Li3PS3O in Cm by MACE-MPA-0 (machine-learned potential) (remark: doubtful: the cell and its end members may not have kept one structure) → energy of mixing from Li3PO4 and Li3PS4 in the I-42m structure 44.74 meV/atom